First-principles data

Formula & Symmetry & System & Method & Remark & Result \\
\hline
titanium(IV) carbide & Fm-3m & chlorine interstitial defect (Cl_i), minimum-energy configuration, Cl_C plus kicked-out C, Cl coordination 6 Ti + 4 C, off-lattice host C & r2SCAN & - & Cl Bader charge -0.87 e; Bader atomic volume of chlorine 15.3 Å^3 \\
adsorbate-free TiN(100) & - & one impact of a neutral 35 eV Ar atom, incident along the normal, aimed at a point 0.1 Å from the middle of the widest gap between the top atoms, trajectory axis 1.40 Å from a surface-top N and 1.58 Å from another surface-top N, slab temperature 0 K & r2SCAN molecular dynamics & one trajectory, not a mean & E_kin of the remaining atoms at the final time step (266 fs) 7.35 eV; ΔPE at the last time step (266 fs) 12.37 eV; energy dissipated by the damping representing the surrounding solid by the end of the 266 fs run 8.27 eV \\
rhombohedral LaAlO3 & R-3c & Ni on Al's site & r2SCAN & this charge state isn't settled & shortest Ni–O separation, defect charge +1 1.88 Å; off-centre displacement of the Ni atom at charge +1 0.00 Å; shortest Ni–O separation, defect charge 0 1.90 Å; off-centre displacement of the Ni atom at charge 0 0.00 Å; shortest Ni–O separation, defect charge -1 2.00 Å; off-centre displacement of the Ni atom at charge -1 0.00 Å \\
single Zr adatom at a triangular-microfacet step edge (B step) on the (111) face of Pd & - & - & transition-state theory on PBEsol & the same calculation in r2SCAN+rVV10 missed its lab check on barriers; the adatom is metastable, as it's lower once it enters or rearranges the surface; the program warned about an electronic state; only a scale, as the barrier is under 3 kT & terrace diffusion hop rate per path at 250 °C 2.2e+11 s⁻¹; terrace diffusion hop rate per path at 400 °C 3.9e+11 s⁻¹ \\
interstitial Sn in amorphous TiO2 & - & +4 charge state, average over supercells & r2SCAN & a learned potential made the glass & q_Bader(Sn) at the migration saddle 2.51 e; total magnetic moment at the transition state of migration 0.0 Bohr magnetons; shortest interatomic distance to Sn at the migration transition state 1.95 Å; distortion energy of the amorphous matrix at the saddle point for migration 7.69 eV \\
m-zirconium(IV) oxide & - & arsenic-on-oxygen substitution (As_O), O site type: 4 × Zr at mean 2.21 Å, spin polarization 0 μB at q = +3 and 1 μB at q = +2, metastable minimum used for q = +2 & DD-r2SCAN & it has rearranged away from the named sites; one charge is never the lowest (negative U); the host also self-traps holes; such values missed their lab check & photon energy of vertical emission on hole capture at charge +2, if radiative 3.85 eV \\
rutile titanium(IV) oxide & - & tungsten-on-titanium substitution (W_Ti), charge 0, spin 1, about Cs symmetry, nucleus: Ti with 6 O at 1.93 to 2.00 Å, 3.56 Å from the atom with the most spin & DD-PBE0 on HSE06 geometries & hardly checked against measurements for such a metal; the orbital term is left out, and may be large & ⁴⁷Ti anisotropic hyperfine coupling b (A∥ = a + 2b) -0.04 MHz \\
amorphous ternary oxide containing indium and zinc in a mole ratio of 1 to 1 & - & O atom (neighbours In at 2.12 Å (which has 6 O), In at 2.18 Å (6 O), In at 2.27 Å (6 O), In at 2.45 Å (6 O)), non-defective cell, melt-quench realization 5 & LAK ΔSCF on r2SCAN geometries & not checked against measurements; a learned potential made the glass & O 1s core-level binding energy shift relative to the O average in the defect-free film 0.12 eV \\
the first transition state in the aqueous cleavage of the Si-O bond of Si(OH)3-OH by H3PO4 & - & 2 further explicit waters, etchant at 1 mol/L, associative path; at this point: Si-O forms & B3LYP-D4/C-PCM & - & Si–O distance to the leaving group 1.676 Å; abs(ν_imag) 124 cm-1; Si-O distance (forming bond) 2.158 Å; angle between the forming bond and the leaving-group bond 82 ° \\
indium monoarsenide & F-43m & uniaxial strain ⊥ (100), zero transverse strain & PBEsol & - & true tensile stress σ at ε = 36% 14.3 GPa; true tensile stress σ at ε = 39% 14.3 GPa; true tensile stress σ at ε = 42% 14.2 GPa; true tensile stress σ at ε = 45% 14.0 GPa \\
rutile tin(IV) oxide & P4_2/mnm & zinc-zinc pair (Zn_Sn–Zn_Sn), charge -3, spin 1/2, about Cs symmetry, nucleus: Sn with 6 O at 2.02 to 2.09 Å, 4.84 Å from the atom with the most spin, mean of 2 alike & r2SCAN on HSE06 geometries & - & net spin within the atom's Voronoi cell 0.000 electrons \\
interstitial Ga in amorphous W36Si14N50 & - & relaxed from the largest voids, site-averaged & r2SCAN & a learned potential made the glass & electrons lost by Ga at the lowest-barrier hop's transition state (Bader analysis) 0.86 e; V_Bader(Ga) at the lowest-barrier saddle point 13.6 Å^3; local moment on the Ga atom at the top of the lowest migration barrier 0 Bohr magnetons; NN distance of Ga (saddle point, lowest-barrier hop) 2.02 Å \\